Calculated properties

rhombohedral HfMgO6Sc2 [R3, rhombohedral] by HSE06 (remark: doubtful) -> hole mass (harmonic mean over directions) 1.309 m_e